Calculated properties

compound, case, functional, remark, 0 K thermochemical threshold energy [eV]
the gas-phase ion-pair formation e⁻ + Rh(C5Me5)(C2H4) → Rh(C2H4)⁺ + C5Me5⁻ + e⁻, -, r2SCAN-D4//ωB97X-D3(BJ), not checked against measurements, 9.29
the gas-phase ion-pair formation e⁻ + ZrMe4 → ZrMe3⁺ + CH3⁻ + e⁻, -, CCSD(T)//ωB97X-D3(BJ), not checked against measurements, 9.50
F⁺ + Ni + 2e⁻ channel in the electron ionization of gas-phase NiF, -, B2GP-PLYP-D3(BJ)//ωB97X-D3(BJ), not checked against measurements, 21.70
gas-phase dissociative ionization e⁻ + iPrCp → C8H10⁺ (SMILES CC(C)C1=CC=C[C]1) (rearranged) + H + 2 e⁻, parent molecule: isopropylcyclopentadienyl radical, PBE0-D3(BJ)//ωB97X-D3(BJ), not checked against measurements, 11.85
gas-phase ion-pair formation e⁻ + ZnEt(OiPr) → ZnEt⁻ + OiPr⁺ (rearranged) + e⁻, -, r2SCAN-D4//ωB97X-D3(BJ), not checked against measurements, 8.59
gas-phase ion-pair formation e⁻ + ZnMePh → ZnPh⁺ + CH3⁻ + e⁻, -, ωB97M-V//ωB97X-D3(BJ), not checked against measurements, 10.23
gas-phase EI fragmentation pathway SiH(OH) + e⁻ → Si(OH) + H⁺ + 2e⁻, -, r2SCAN-D4//ωB97X-D3(BJ), not checked against measurements, 16.61
the gas-phase dissociative electron attachment e⁻ + n-C3F7 → C2F5⁻ + CF2, parent molecule: heptafluoropropyl radical, r2SCAN-D4//ωB97X-D3(BJ), not checked against measurements, 0.79
gas-phase dissociative ionization e⁻ + GaMe2Br → GaMeBr⁺ + CH3 + 2 e⁻, -, r2SCAN-D4//ωB97X-D3(BJ), not checked against measurements, 9.88
gas-phase ion-pair formation e⁻ + tBuSH → CH3C(CH2)(CH3)SH⁺ (rearranged) + H⁻ + e⁻, parent molecule: tert-butanethiol, B2GP-PLYP-D3(BJ)//ωB97X-D3(BJ), not checked against measurements, 9.86
gas-phase ion-pair dissociation e⁻ + Nb(O)H → NbO⁺ + H⁻ + e⁻, -, ωB97M-V//ωB97X-D3(BJ), not checked against measurements, 8.99
gas-phase EI fragmentation pathway BOI + e⁻ → BO + I⁺ + 2e⁻, -, ωB97M-V//ωB97X-D3(BJ), not checked against measurements, 13.95
gas-phase TiCl4⁺ production via e⁻ + TiCl4(OH2) → TiCl4⁺ + H2O + 2e⁻, -, B2GP-PLYP-D3(BJ)//ωB97X-D3(BJ), not checked against measurements, 11.57
gas-phase dissociative ionization e⁻ + Fe(CO)3(NCMe) → Fe(CO)2(NCMe)⁺ + CO + 2 e⁻, NCMe: acetonitrile, B2GP-PLYP-D3(BJ)//ωB97X-D3(BJ), not checked against measurements; spin-contaminated, 7.30
dissociation of an isolated CoH(CO)3 molecule into Co(CO)3 and H⁻ upon capture of a free electron, -, PBE0-D3(BJ)//ωB97X-D3(BJ), not checked against measurements; the double hybrid and the other functionals disagree, 1.57
dissociative ionization of gas-phase ZrFCl2 by electron impact to give ZrCl2⁺ + F + 2e⁻, -, r2SCAN-D4//ωB97X-D3(BJ), not checked against measurements, 14.03
dissociative electron attachment to gas-phase Cu(NH2)2 forming NH2⁻ and Cu(NH2), -, B2GP-PLYP-D3(BJ)//ωB97X-D3(BJ), not checked against measurements; the double hybrid and the other functionals disagree, 1.26
gas-phase dissociative ionization e⁻ + tBuCl → CH3CCl(CH2)CH3 + H⁺ + 2 e⁻, parent molecule: tert-butyl chloride, r2SCAN-D4//ωB97X-D3(BJ), -, 17.67
the gas-phase dissociative ionization e⁻ + Ta(CH2Ph)Cl4 → Ta(CH2Ph)Cl3⁺ + Cl + 2 e⁻, -, B2GP-PLYP-D3(BJ)//ωB97X-D3(BJ), not checked against measurements, 10.04
gas-phase ion-pair dissociation e⁻ + ReOCl2 → ReOCl⁺ + Cl⁻ + e⁻, -, B2GP-PLYP-D3(BJ)//ωB97X-D3(BJ), not checked against measurements, 9.94
gas-phase ion-pair dissociation e⁻ + SnOF2 → SnF2⁺ + O⁻ + e⁻, -, B2GP-PLYP-D3(BJ)//ωB97X-D3(BJ), not checked against measurements, 11.64
gas-phase dissociative ionization e⁻ + GaCl2(NEt2) → GaCl(NEt2)⁺ + Cl + 2 e⁻, -, B2GP-PLYP-D3(BJ)//ωB97X-D3(BJ), not checked against measurements, 11.02
gas-phase ion-pair formation e⁻ + Mg(tBu)Cl → MgCl⁻ + tBu⁺ + e⁻, -, ωB97M-V//ωB97X-D3(BJ), not checked against measurements, 7.09
ion-pair production in the gas phase (e + Ir(C2H4)(CO) → CO⁺ + Ir(C2H4)⁻ + e), -, PBE0-D3(BJ)//ωB97X-D3(BJ), not checked against measurements; a ground state's spin is unsure, 15.86
the gas-phase dissociative ionization e⁻ + GeMeBr2 → GeBr2 + CH3⁺ + 2 e⁻, -, PBE0-D3(BJ)//ωB97X-D3(BJ), not checked against measurements, 11.35
gas-phase dissociative electron attachment e⁻ + SiEtCl3 → SiCl3 + C2H5⁻, -, B2GP-PLYP-D3(BJ)//ωB97X-D3(BJ), not checked against measurements, 4.14
dissociative electron attachment to gas-phase WF3(NH2) forming NH2⁻ and WF3, -, PBE0-D3(BJ)//ωB97X-D3(BJ), not checked against measurements; a ground state's spin is unsure, 3.01
gas-phase dissociative electron attachment e⁻ + TaCl(NMe2) → Ta(NMe2)⁻ + Cl, -, PBE0-D3(BJ)//ωB97X-D3(BJ), not checked against measurements; a ground state's spin is unsure, 4.80
the gas-phase dissociative ionization e⁻ + SbH2(NEtMe) → SbH2⁺ + NEtMe + 2 e⁻, -, B2GP-PLYP-D3(BJ)//ωB97X-D3(BJ), not checked against measurements, 10.64
gas-phase dissociative electron attachment e⁻ + BH3(SMe2) → BH2(SMe2) + H⁻, -, PBE0-D3(BJ)//ωB97X-D3(BJ), not checked against measurements, 3.26
gas-phase ion-pair formation e⁻ + iBu → C3H6⁺ + CH3⁻ + e⁻, parent molecule: isobutyl radical, CCSD(T)//ωB97X-D3(BJ), not checked against measurements, 10.53
gas-phase dissociative ionization e⁻ + InMe(OH) → InMe⁺ + OH + 2 e⁻, -, r2SCAN-D4//ωB97X-D3(BJ), not checked against measurements, 9.84